PW6B95-D3(BJ)//ωB97X-D3(BJ) run on the gas-phase protolysis TaH3Cp2 + CH3SH → TaH3(CH3S)Cp + CpH (remark: the same calculation in ωB97M-V missed its lab check on transition metals' reaction enthalpies) finished: reaction enthalpy at 298 K = 116.2 kJ/mol
PW6B95-D3(BJ)//ωB97X-D3(BJ) run on the gas-phase ligand exchange IrCl(CO)3 + Si2H6 → IrH(CO)3 + SiH3SiH2Cl (remark: not checked against measurements) finished: reaction enthalpy at 298 K = -15.4 kJ/mol
ωB97M-V//ωB97X-D3(BJ) run on gas-phase ligand exchange SiH2Cl2 + Si(CH3)3[N(CH3)2] ⟶ SiHCl2N(CH3)2 + SiH(CH3)3 (remark: not checked against measurements) finished: reaction enthalpy at 298 K = -20.1 kJ/mol, Gibbs energy of reaction at 100 °C and 1 bar = -21.0 kJ/mol, Gibbs energy of reaction at 200 °C and 1 bar = -21.2 kJ/mol, Gibbs energy of reaction at 300 °C and 1 bar = -21.4 kJ/mol, Gibbs energy of reaction at 400 °C and 1 bar = -21.5 kJ/mol
CCSD(T)//ωB97X-D3(BJ) run on gas-phase ligand exchange between Si(CH3)2(OCH3)2 and Al(CH3)3 to form Si(CH3)3(OCH3) and Al(CH3O)(CH3)2 (remark: not checked against measurements) finished: reaction enthalpy at 298 K = -26.5 kJ/mol
ωB97M-V//ωB97X-D3(BJ) run on the gas-phase ligand exchange WH2Br3 + SiH4 → WH3Br2 + SiH3Br (remark: not checked against measurements; strong spin-orbit coupling is left out) finished: reaction enthalpy at 298 K = 27.6 kJ/mol, Gibbs energy of reaction at 100 °C and 1 bar = 22.7 kJ/mol, Gibbs energy of reaction at 200 °C and 1 bar = 20.7 kJ/mol, Gibbs energy of reaction at 300 °C and 1 bar = 18.5 kJ/mol, Gibbs energy of reaction at 400 °C and 1 bar = 16.3 kJ/mol
PBE0-D3(BJ)//ωB97X-D3(BJ) run on reaction of RuH2(PF3)4 with HCl to form RuHCl(PF3)4 and H2 in the gas phase (remark: the same calculation in ωB97M-V missed its lab check on transition metals' reaction enthalpies) finished: reaction enthalpy at 298 K = -8.0 kJ/mol
PBE0-D3(BJ)//ωB97X-D3(BJ) (ωB97X-V for some structures) run on gas-phase oxidative addition Ru(cymene) + CH3OH → RuH(cymene)(CH3O), cymene: p-cymene (remark: the same calculation in ωB97M-V missed its lab check on transition metals' reaction enthalpies) finished: reaction enthalpy at 298 K = -157.6 kJ/mol
PBE0-D3(BJ)//ωB97X-D3(BJ) run on gas-phase oxidative addition Ru(CH3)Cp(CO) + CH3CH2I → Ru(C2H5)(CH3)CpI(CO) (remark: the same calculation in ωB97M-V missed its lab check on transition metals' reaction enthalpies) finished: reaction enthalpy at 298 K = -101.6 kJ/mol
ωB97M-V//ωB97X-D3(BJ) run on gas-phase ligand exchange between NbBr5 and BCl3 to form NbBr4Cl and BBrCl2 (remark: not checked against measurements) finished: reaction enthalpy at 298 K = 10.5 kJ/mol, Gibbs energy of reaction at 100 °C and 1 bar = 4.1 kJ/mol, Gibbs energy of reaction at 200 °C and 1 bar = 2.2 kJ/mol, Gibbs energy of reaction at 300 °C and 1 bar = 0.3 kJ/mol, Gibbs energy of reaction at 400 °C and 1 bar = -1.7 kJ/mol
PW6B95-D3(BJ)//ωB97X-D3(BJ) run on gas-phase abstraction WH2Cp2 + F → WHCp2 + HF (remark: the same calculation in ωB97M-V missed its lab check on transition metals' reaction enthalpies; strong spin-orbit coupling is left out) finished: reaction enthalpy at 298 K = -253.2 kJ/mol
r2SCAN-D4//ωB97X-D3(BJ) run on the gas-phase protolysis Hf(N(CH3)2)4 + CH3CH(CH3)OH → Hf(CH3CH(CH3)O)(N(CH3)2)3 + HN(CH3)2 (remark: the same calculation in ωB97M-V missed its lab check on transition metals' reaction enthalpies) finished: reaction enthalpy at 298 K = -76.1 kJ/mol
r2SCAN-D4//ωB97X-D3(BJ) run on the gas-phase ligand exchange BH(CH3)2 + BH3 → BH2CH3 + BH2CH3 (remark: not checked against measurements) finished: reaction enthalpy at 298 K = -1.5 kJ/mol